## wurtzite zinc selenide (space group P6_3mc, No. 186)
HSE06 results
computed smallest direct gap: 2.541 eV
expt.: band gap 2.83 eV (wurtzite)

## KBaHfBiO6 (space group F-43m), at 12 GPa
mBJ results
computed band gap: 2.90 eV

## Pb2ZrSnO6 (space group P4/mmm, No. 123)
SCAN results
computed smallest direct gap: 2.754 eV

## SnGe (space group R-3m), +2.25% uniaxial strain along [11-20]
PBE+SOC results
computed band gap: 0.00 eV

## ordered Ga0.5Al0.5P0.25As0.75 (space group P-4m2, No. 115), (001)-plane biaxial strain: -1%
GW (G₀W₀@PBE) results
computed smallest direct gap: 1.881 eV

## TiSSe (space group R3m, No. 160)
r²SCAN+D3(BJ) results
computed band gap: 0.24 eV

## ordered AlTe0.5Se0.5, sheet
LDA results
ionization potential: 5.69 eV

## TaNbN2 (space group Ama2), -1.6% biaxial strain in the (100) plane
PBE results
volume: 10.7 Å³ per atom

## InNa3Se2 (space group Pmmm, No. 47), at 1 gigapascals
LDA results
remark: doubtful: the k-mesh, or the interpolation on it, may be too coarse
volume: 28.0 Å³ per atom

## Nb2CoNiSi2 (space group R-3m), on the lattice of W2CoNiSi2
PBEsol results
mean distance to the nearest neighbour: 2.410 Å
mean distance from the Nb site to its 10 nearest neighbours: 2.659 Å

## Li2V3NbO8 (space group Cc, No. 9)
PBE+U results
net magnetic moment: 0.00 μB per atom

## NaMn2PbF9 (space group C2/c, No. 15)
PBE+U results
net magnetic moment: 0.61 μB per atom